First-principles data

- Pd2S2Y7, (010) slab, thickness ≈ 15 Å, indices referred to the ordered cell, Bi substituted for the outermost Y: r²SCAN calculated energy band gap 0.00 eV
- Co8Fe4Si3Ge (P4/mmm): PBEsol (remark: doubtful: the cells may differ in a second way, such as a distortion that only some of them made, so their differences needn't come from the stated change) ΔE_f -0.31 eV/atom
- SeTeW (Pmmn), isolated sheet, 2 monolayers: r²SCAN+rVV10 ⟨d_NN⟩ 2.592 Å, geometric thickness (center to center of the outermost atoms) 10.58 Å, average interlayer distance d 6.947 Å
- O8SnZn6 (Fm-3m): AM05 cell volume per atom 10.7 Å3/atom
- Ac2ClNO (P3m1), neutral nitrogen interstitial, 30 atoms/cell: HISS (remark: doubtful) calculated widest DOS gap near the Fermi level E_F 1.942 eV
- HfSe3 (P21/m), substitutional bismuth impurity at the selenium site (site 2 of 3), 1 out of 24: rVV10 (remark: doubtful) substitution energy E_sub 0.99 eV
- SrTl(110) surface (Pm-3m), t_film = 8.5 Å: HSE06 average DOS within approximately ±0.2 eV of the Fermi level 0.749 states/eV per atom
- Mg4Pt2Ag (R-3m), (0001) surface, 14.2 Å film: HSEsol E_vac − E_F 3.25 eV
- Hf2S4Se2Zr (P3m1), substitutional arsenic impurity at the selenium site (next to 3 Hf), 1 out of 8: HSE06+D3(BJ) substitution energy E_sub 2.63 eV
- Au2MgSc3 (Pmc21): TASK average DOS within approximately ±0.4 eV of the Fermi level 0.552 states/eV per atom
- CaCrO3(001) surface (Pnma), t_film = 5.2 Å: HSE06 (remark: not the ground state) electron affinity (EA) 4.06 eV
- MoPd7 (I4/mmm): r²SCAN cell volume per atom 14.9 Å3/atom
- HNi2 (P-3m1), neutral interstitial carbon, 27-atom cell, Ni-rich growth conditions: AM05 (remark: doubtful: it includes the strain energy of another functional's geometry) formation energy E_f 0.20 eV
- CoMn6NiP8 (Cm): SG4 average DOS within approximately ±0.4 eV of the Fermi level 0.637 states/eV per atom
- V13W3 (Amm2), Mo substituting for W (next to 12 V and 2 W), 1 in 6: r²SCAN+SOC average DOS within approximately ±0.4 eV of the Fermi level 1.356 states/eV per atom
- Cd3Se2Te2Zn (C2): HSE06 calculated energy band gap 1.68 eV
- CSi2(110) surface (I41/amd), t_film = 4.6 Å: HSE06 (remark: doubtful: it includes the strain energy of another functional's geometry) E_surf 2.39 J m-2
- CNP2Ti4 (P-3m1), substitutional arsenic impurity at the phosphorus site, 1 out of 8: HSE12s average DOS within approximately ±0.4 eV of the Fermi level 0.327 states/eV per atom
- Ba6InMg2(100) surface (Fmmm), t_film = 6.1 Å: HSE06 E_vac − E_F 2.44 eV
- Mo4Nb4W3, (110) slab, thickness ≈ 9 Å, indices referred to the ordered cell, Cr substituted for the outermost W: HSEsol average DOS within approximately ±0.2 eV of the Fermi level 0.590 states/eV per atom
- Co4FeNi7(001) surface (P-1), t_film = 12.0 Å: r²SCAN+rVV10 average DOS within approximately ±0.2 eV of the Fermi level 0.843 states/eV per atom, spin polarisation in the vicinity of the Fermi level -66.60 %, largest single-site spin moment (m_max) 3.098 μB
- Al2CuPt2 (P4/mbm), substitutional gold impurity at the platinum site, 1 out of 12: r²SCAN+rVV10 average DOS within approximately ±0.4 eV of the Fermi level 0.238 states/eV per atom
- ordered HgSe0.5Te0.5 (P-4m2): r²SCAN a 4.529 Å, c-axis length 12.65 Å
- C5MoTa2Zr2 (C2/m), neutral carbon interstitial, 30-atom supercell, elemental reference states: HSE06 (remark: doubtful: it includes the strain energy of another functional's geometry) formation energy E_f 3.28 eV
- Hf2Se3Te (C2/m), I substituting for Te, 1 in 4: r²SCAN average DOS within approximately ±0.4 eV of the Fermi level 0.244 states/eV per atom
- BrClI2N4Zr4 (Fmm2): r²SCAN+D3(BJ) cell volume per atom 22.5 Å3/atom
- FeNb2O6(001) surface (C2/m), t_film = 11.9 Å: LDA+U calculated energy band gap 1.48 eV [observed: bulk FeNb2O6 (columbite, Pbcn): band gap 2.08 eV (Fe2+ to Nb5+ charge transfer)]
- Al6C3N2 (R-3m), Sn substituting for Al (next to 1 C and 3 N), 1 in 24: HSE06 calculated widest DOS gap near the Fermi level E_F 0.703 eV, calculated energy gap between occupied and unoccupied states 0.000 eV
- Ag2CdS4Si (I-42m): r²SCAN electron effective mass m* 0.21 m₀
- AuNSr2(110) surface (P21/m), t_film = 8.9 Å: r²SCAN electron affinity (EA) 1.77 eV
- BaCa4Zn (P4/mmm): r²SCAN average DOS within approximately ±0.2 eV of the Fermi level 1.231 states/eV per atom
- YAlSi2 (P-3m1): HSE06 average DOS within approximately ±0.4 eV of the Fermi level 0.258 states/eV per atom